Simulation summary

Calculations on tetragonal Y$_{5}$Co$_{2}$Bi (space group I4/mcm) with DFT-r2SCAN (remark: metallic, and in good metals electrons carry most of the heat) yield a bulk over shear modulus of 2.25, a longitudinal sound speed of 3.76 km/s, a transverse sound speed of 1.98 km/s, a mean sound speed of 2.22 km/s, a Debye temperature of 225 K and a minimum lattice thermal conductivity of 0.50 W/(m K).
Calculations on orthorhombic Cu$_{2}$GeSe$_{2}$S (space group Imm2) with DFT-r2SCAN yield a bulk over shear modulus of 2.39, a longitudinal sound speed of 4.59 km/s, a transverse sound speed of 2.38 km/s, a mean sound speed of 2.66 km/s, a Debye temperature of 290 K and a minimum lattice thermal conductivity of 0.70 W/(m K).